DFT results

[r²SCAN] InP in F-43m, vacant P site at the In-core 90° Shockley partial dislocation, Burgers vector 1/6⟨112⟩, line along ⟨110⟩, glide plane (111), core structure: glide set, with the double-period reconstruction, one defect per 16.7 Å of line (remark: this method missed its lab check in Si; includes the potential of a charged line, which depends on the cell): defect–dislocation binding energy for q = +1, positive for attraction = 1.49 eV
[r²SCAN on r²SCAN+rVV10 geometries] 2H-WS2:Sb (P63/mmc, [Sb] = 3.7×10²⁰ cm⁻³, 1% of S sites), periodically doped bulk layered solid, neutral dopants, cell held at the pristine r2SCAN+rVV10 size and shape, no spin-orbit interaction (remark: the same calculation in HSE06 missed its lab check): optical effective mass along c of the undoped host in the rigid-band approximation at the same hole concentration = 0.788 m0, m_opt,⊥c of the pristine host under rigid-band hole doping to the same carrier concentration = 0.679 m0
[PBE0-D3(BJ) on r²SCAN+rVV10 geometries] In2O3 in non-crystalline form, reaction In-O + HBr → In-Br + H-O of one molecule with one In-O bond, for one 2.06 Å In–O bond chosen for its low-energy transition state, attacked In coordinated by 5 O, leaving O by 3 In, In–O–In angles 119° and 122° to that bond (remark: a learned potential made the glass; the molecule falls apart with no barrier; the attacked bond doesn't fully break): calculated supercell band gap at Γ in the product state = 2.48 eV
[rev-vdW-DF2] solid C9H19BN2 (SMILES [BH3-]c1n(C(C)C)cc[n+]1C(C)C), molecular crystal, space group P21/c, Z = 4 in the primitive cell (remark: this method missed its lab check on differences between like compounds): vibrational zero-point energy of the vapour relative to the solid = -5.9 kJ mol⁻¹
[rev-vdW-DF2//r²SCAN+rVV10] silicon (100) surface, initially bare with p(2×2) buckled dimers, after adsorption of 5.1 × 10¹⁴ HCl molecules/cm², cell area 1.18 nm² (remark: a rebuilt layer, which a real surface needn't reach; r2SCAN+rVV10 missed its lab check on level shifts): vacuum level shift relative to the unmodified surface, referenced to the electrostatic potential deep in the slab = 0.39 eV
[optB88-vdW on rev-vdW-DF2 geometries] bare Ir(111), ordered monolayer of the carboxylic acid C11H5F17O2 (R-COOH → RCOO* + ½ H2, R = 1H,1H,2H,2H-perfluorodecyl), 2.24 molecules per nm², 1 per cell (remark: this kind of calculation missed its lab check; such changes were mostly too negative; noisy by about 0.05 eV): ΔΦ = -1.00 eV
[optB88-vdW//rev-vdW-DF2] reaction Al(CH3)* → Al* + CH3* on Al/Rh-terminated RhAl(110) precovered with 4.0 Cl per nm², A = 1.01 nm² (remark: the same calculation in rev-vdW-DF2 missed its lab check on clean surfaces' barriers; the barrier may be too high, as the path starts above the reactants' lowest state): Ea from the adsorbed reactant = 1.78 eV, transition-state destabilization relative to the clean surface, both energies referenced to the gas (positive = less stable) = 0.31 eV
[r²SCAN on r²SCAN+rVV10 geometries] Ta2O5 in non-crystalline form, one triplet O2 molecule, at one cell's bottleneck, in a ring of 6 Ta and 6 O atoms, centred 1.67 Å from the nearest atom of the undisturbed glass, closest contact O to O 2.32 Å (remark: not checked against measurements; a learned potential made the glass; bonds of the glass change; the search can miss sites where the gas takes an electron or reacts): percolation barrier for permeation through the glass, measured from the free gas = 2.33 eV, activation energy for diffusion, from the most stable site to the top of the easiest path through the glass = 2.06 eV